According to r²SCAN on HSE06 geometries, Mg on Zr's site next to Si on Zr's site in monoclinic ZrO2 (P21/c) (charge -1, spin 1/2, about C1 symmetry, nucleus: Zr with 7 O at 2.04 to 2.30 Å, 2.15 Å from the atom with the most spin) (remark: this charge is never the stable one) has a CQ(⁹¹Zr) of -16.4 MHz and a local spin population from Voronoi analysis of -0.011 electrons.